Li2IrBr2Cl4 (space group P-1) by optPBE-vdW → density of states within about 0.4 eV of the Fermi level 0.691 states/eV per atom, energy of mixing from Li2IrCl6 and Li2IrBr6 in the R-3 structure -0.101 meV/atom
monoclinic Ni2Si2TiW (space group #11) by HSE06 → density of states within about 0.4 eV of the Fermi level 0.406 states/eV per atom
tetragonal CoPdZr4 (space group #124), neutral Pd vacancy defect, calculated in a cell of 24 atoms by optPBE-vdW → density of states within about 0.4 eV of the Fermi level 1.220 states/eV per atom
trigonal C5MoSi2Ta2 (space group #156), neutral Ta-on-Mo antisite, calculated in a cell of 40 atoms by HISS → density of states within about 0.4 eV of the Fermi level 0.294 states/eV per atom
orthorhombic Ga2Hf (space group #65) by SCAN+rVV10 → density of states within about 0.4 eV of the Fermi level 0.324 states/eV per atom
orthorhombic CuSn8Y4 (space group #25), Y-site Lu (site 2 of 4), 1/8 substitution by PBEsol (remark: doubtful) → density of states within about 0.4 eV of the Fermi level 0.367 states/eV per atom
TaW4S8Se2 (space group P1), As substituting for Se (site 2 of 2), 1 in 4 by HSE06+D3(BJ) (remark: doubtful: the average over energy may be far from the value at the Fermi level itself, and can even change the other way) → density of states within about 0.4 eV of the Fermi level 0.218 states/eV per atom
tetragonal Co2Nb2Rh (space group #127) by HSE06 → density of states within about 0.4 eV of the Fermi level 0.497 states/eV per atom